AlN(0001) with three NH2 and one NH3 per four surface Al atoms, reaction N-H* + RuCpEt(CO)2 → N-Ru(C5H5)(CO)2* + C2H6 (RuCpEt(CO)2 = dicarbonyl(cyclopentadienyl)(ethyl)ruthenium), surface cell area 1.00 nm²
functional: r²SCAN+rVV10
remark: the polar slab has an unscreened field
length of the new Ru-N bond in the product: 2.24 angstrom

amorphous Si3N4 surface with 4.3 NH2 nm⁻² and 4.3 NH nm⁻², reaction N-H* + Ru(EtCp)(dmpd) → N-Ru(dmpd)* + EtCpH (Ru(EtCp)(dmpd) = (2,4-dimethylpentadienyl)(ethylcyclopentadienyl)ruthenium), surface cell area 1.16 nm²
functional: r²SCAN+rVV10
remark: its edge-sharing tetrahedra may be unusually reactive; one patch of a glass that a learned potential made; the slab has a lower form
length of the new Ru-N bond in the product: 1.92 angstrom

alpha-cristobalite SiO2 (101) surface, single silanol coverage 4.9 /nm², reaction O-Ru(EtCp)* + N2H4 → O-Ru(NHNH2)* + EtCpH (co-reactant's ligand exchange; following O-H* + Ru(EtCp)(dmpd) → O-Ru(EtCp)* + Hdmpd; the grafted Ru is bonded to one O and one OH of the surface; dmpd = 2,4-dimethylpentadienyl), 1.63 nm² supercell
functional: r²SCAN+rVV10
remark: the reference surface relaxed to a lower form
Ru-N bond length of the newly formed bond in the product: 2.02 angstrom
H-O bond length of the newly formed bond in the product: 0.98 angstrom